First-principles data

HSE06 predicts that Mn_Ga in gallium nitride (GaN) (total magnetic moment 4 μB for q = 0 and 5 μB for q = -1) (remark: such energies were too low in their lab check) has a vertical photoluminescence energy for electron capture at charge 0 of 0.88 eV, a vertical photoionization energy for electron emission from charge state -1 of 2.25 eV, a vertical luminescence energy for valence-band hole capture, initial defect charge -1 of 0.96 eV and a vertical optical ionization energy, hole to the valence band, initial charge state 0 of 2.33 eV.
ωB97M-V//ωB97X-D3(BJ) gives gaseous MnBr2⁺ (quintet, cation of: manganese dibromide) (remark: spin-contaminated) a spin-state splitting E_el(septet) − E_el(quintet) of 0.20 eV.
ωB97M-V//ωB97X-D3(BJ) gives the gas-phase RuF₅ + SiH₂Cl₂ ligand-exchange product complex before dissociation into RuClF₄ and SiH₂ClF (spin multiplicity 4) (remark: not checked against measurements) an enthalpy minus the summed enthalpies of the isolated reactants, all at 298 K of -138.5 kJ/mol.
RPBE//rev-vdW-DF2 gives scission of surface-bound Al(CH₃)₂I into surface-bound Al(CH₃)I and CH₃ on Mo(321) (remark: the saddle is mainly another motion than the bond's breaking; a reactant or product has no intact minimum; further bonds break past the saddle; the top lies below the separated reactants or products) an E_a from the adsorbed reactant of -0.03 eV and a transition-state energy relative to the gas-phase reactant of -1.75 eV.
PBEsol predicts that a pseudomorphic Au overlayer on TiN(111) with a complete O layer occupying the next N lattice sites (remark: the same calculation in r2SCAN+rVV10 missed its lab check on wetting; an idealized termination) has a differential formation energy per atom of monolayer 1, unstrained bulk metal reference (wetting if negative) of 0.89 eV, a ΔE per atom for adding monolayer 2 from unstrained bulk metal of 0.15 eV, a ΔE per atom for adding monolayer 3 from unstrained bulk metal of 0.01 eV, a Δγ for the first monolayer, bulk-metal reference of 1.84 J/m2 and an adsorption energy per atom of the first monolayer, free-atom reference (positive = exothermic) of 2.84 eV.
rev-vdW-DF2 gives the TaSi₂(101̄2) slab with one Sb atom substituted at the Ta site 0.8 Å below its Si-terminated surface (Sb does not stay on-site when relaxed) (remark: this method missed its lab check on pure metals; metastable, as the impurity lies lower away from the site) an E_subst for Sb replacing Ta, with μ(Sb) = E(SbH₃, gas) − (3/2)E(H₂, gas) and μ(Ta) = E(solid Ta) per atom of 0.28 eV.
rev-vdW-DF2//r2SCAN+rVV10 gives the reaction Ru(tmm)(CO)3 → Ru(tmm)(CO)2* + CO* (Ru(tmm)(CO)3 = tricarbonyl(trimethylenemethane)ruthenium) at a full inhibitor layer of pyrrole (bound by pyrrole → C4H4N* + ½ H2; 3.9 per nm²) on pristine (100) surface of TiN (1.78 nm² periodic slab model) (remark: not checked against measurements; from a constrained structure, not a true saddle; its electronic state is in doubt; the inhibitors move aside, over an unknown barrier) a surface reaction barrier starting from the adsorbed state of 2.02 eV.
r²SCAN gives a free-standing 0.55 nm diameter [110] nanowire of Mo2N in I41/amd (12 atoms per repeat, as Mo8N4) (remark: partly reconstructed from the ideal cut; magnetic here, unlike the bulk, perhaps spuriously; functionals differ widely on its moments; its moments gain little, and may vanish with more k-points) a Fermi-level density of states D(E_F) after broadening (E_F lying in the energy gap) of 0.104 states/(eV atom).
a collision-limit estimate on ωB97M-V//PBE0-D3(BJ) gives the gas-phase reaction HfH(OMe)3 → Hf(OMe)3 + H (remark: not checked against measurements) a log10 of the upper limit to the high-pressure-limit rate constant (s⁻¹) at 200 °C of -19.1, a log10 of the upper limit to the high-pressure-limit rate constant (s⁻¹) at 300 °C of -12.5 and a log10 of the upper limit to the high-pressure-limit rate constant (s⁻¹) at 400 °C of -7.9.
optB88-vdW//rev-vdW-DF2 predicts that scission of surface-bound COOH into surface-bound CO and OH on Ir(211) (remark: not checked against measurements) has a surface reaction energy ΔE, each adsorbate in its own cell of -1.03 eV.
transition-state theory on HSE06-D3(BJ)//r2SCAN+rVV10 gives (benzene)(1,3-cyclohexadiene)ruthenium adsorbed on a full inhibitor layer of acetylacetone (enol) (bound by Hacac + NH2* → C5H7O2* + NH3; 3.4 per nm²), less one molecule per cell, on a-Si₃N₄ surface bearing 4.3 NH₂ groups and 4.3 NH groups per nm² (10 Pa gas pressure, 1.16 nm² cell) (remark: not checked against measurements; one patch of a glass that a learned potential made; the slab has a lower form; with estimated vibrations) a log10(θ) at adsorption-desorption equilibrium for the intact molecule, 250 °C, reactions ignored of -8.7.
r2SCAN+rVV10 gives bis(dimethylamino)dimethylsilane adsorbed on clean (001) surface of C54-TiSi₂ (1.57 nm² periodic slab model) (remark: the slab has a lower form) a d_min(N_molecule–Ti_surface) of 2.50 Å, a largest Si-N bond stretch on adsorption of 5 % and a net QTAIM (Bader) charge of the adsorbed species of -0.11 e.
r2SCAN+rVV10 gives one Cs atom on a free-standing trigonal-prismatic (1H) WSe₂ monolayer missing one Se atom from its upper face (remark: this method missed its lab check) an adsorption energy at the most stable site, relative to the isolated atom (positive = bound) of 2.68 eV, a transition-state energy for penetration relative to the free atom of 7.93 eV, an adsorption energy at the most stable site relative to bulk Cs, negative if more stable than the bulk of -1.90 eV, an energy relative to bulk Cs at the transition state for passing through of 8.71 eV, an energy change from an adatom on the pristine sheet to the most stable site of -1.22 eV and a transition-state energy for passing through the sheet, relative to an adatom on the pristine sheet of 9.39 eV.
binary-encounter-Bethe (BEB) theory on Hartree-Fock orbitals with an ωB97M-V threshold predicts that gaseous HfFCl2 (name: dichlorofluorohafnium) (remark: not checked against measurements; Hartree-Fock's electronic state may differ from DFT's) has a k_iz (Maxwellian, T_e = 2 eV) of 3.2e-16 m³/s, a k_iz (Maxwellian, T_e = 3 eV) of 2.3e-15 m³/s, a k_iz (Maxwellian, T_e = 5 eV) of 1.4e-14 m³/s and a k_iz (Maxwellian, T_e = 10 eV) of 7.4e-14 m³/s.
r²SCAN predicts that a Ga atom (bonded to 4 O; 3.56 Å from the defect) at interstitial H (charge +1; as a hydroxyl; nearest metals Zn at 2.4 Å, Zn at 2.6 Å, In at 2.7 Å, Ga at 3.0 Å and In at 3.0 Å) in amorphous InGaZnO₄ quenched at 270 K/ps (remark: such values missed their lab check; a learned potential made the glass; includes a lasting rearrangement of the glass) has a quadrupole interaction constant C_Q of the ⁷¹Ga nucleus of -21.8 MHz and an EFG asymmetry parameter η of 0.88.
r2SCAN+rVV10 predicts that Ir6 cluster on Pt(111) (no chemical reaction with the support) (remark: this method missed its lab check) has an energy of the heaped or upright form less the flat-lying form of 0.59 eV.